Simulation summary

α-cristobalite SiO2(101) with a single-silanol density of 4.9 nm⁻², band of the O-H stretch of weakly hydrogen-bonded OH bonded to Si (the higher in wavenumber of 2 such; 2 modes per cell) at the reacting site before the step O-H* + HfCp2Me2 → O-Hf(C5H5)2Me* + CH4, lateral cell size 1.6 nm² | r2SCAN+rVV10 (remark: not checked against measurements) | out-of-plane IR intensity per cell 8.4 km/mol